Compound	System	Theory	Remark	As-H bond length (charge state +1) [Å]	Harmonic As-H stretch wavenumber (charge state +1) [cm-1]	Anharmonic As-H stretch wavenumber (charge state +1) [cm-1]	Harmonic As-D stretch wavenumber (charge state +1) [cm-1]	Anharmonic As-D stretch wavenumber (charge state +1) [cm-1]
As on Ga's site with added H near the interface of Al2O3 on As-terminated In0.5Ga0.5As(001)	8.3 Å into the In₀.₅Ga₀.₅As from its upper (001) interface with Al₂O₃, arsenic-terminated (interface 1)	r²SCAN	one site in one model; the passivant doesn't stay bonded at the defect; this method missed its lab check	1.528	1916	1773	1364	1289